DFT results

* TiHfN2 (space group P4/mmm), P as a dilute alloying solute: DFT-r2SCAN E_sol(P_N) 0.35 eV, solution energy of P on the N site at saturation 2.30 eV, P_N defect relaxation volume ΔV_rel 11.5 Å3